Calculated properties

Within DFT (PBEsol), IrPt2Ag [Pmmm] is found to have a bulk modulus B of 251 GPa.
TaK3SeTe3 [R3m] was studied in revTPSS, where its electron band mass equals 0.98 m_e.
Within PET-MAD-S 1.6 (machine-learned potential), GeSi2C2Sn [P3m1] (shear strain of +5.4% between the [1-100] and [11-20] directions) is found to have a strain energy of 10.13 meV atom⁻¹ and a shear component of the stress tensor of 3.891 GPa.
Hg2Zn3CdS5Se [Cm] was studied in r2SCAN meta-GGA, where its computed direct band gap equals 0.843 eV.
Within HSE06 hybrid DFT, Co4Sb4TeSe3 [R3] is found to have a volume of 18.4 Å3/atom.
TaRbS3 [Amm2] was studied in DFT (PBEsol), where its largest normal-mode wavenumber at the simulation cell's Brillouin-zone center equals 482.6 cm^-1.
CdCa2NSb [P4/mmm] (with the lattice vectors of Ca2ZnNSb) was studied in r2SCAN meta-GGA (remark: without LO-TO splitting), where its top zone-centre optical mode equals 823 cm^-1.
Within MACE-MPA-0 (machine-learned potential), TiZn2O4 [P-3m1] is found to have a heat of formation of -2.10 eV/atom. When TiZn2O4 (Fd-3m) is measured, the formation enthalpy is -393.1 kcal/mol (298 K).
LaEuPo2 [P4/mmm] was studied in DFT (PBEsol), where its crystallographic density Dx equals 8.409 g cm⁻³, its mean nearest-neighbor separation equals 3.270 Å, its average distance between Eu and its 6 nearest neighbours equals 3.271 Å and its average distance between La and its 6 nearest neighbours equals 3.271 Å.
Within r2SCAN+D3(BJ), AgCaSeCl [R-3m] (remark: without LO-TO splitting) is found to have a top zone-centre optical mode of 260 cm^-1.
Within LAK, AlTa [P213] is found to have a density of electronic states g(E) within roughly 0.2 eV on either side of the Fermi level of 0.725 states/eV per atom.
BiInCd2 [P4/mmm] was studied in HSE06 hybrid DFT, where its computed band-gap energy equals 0.00 eV.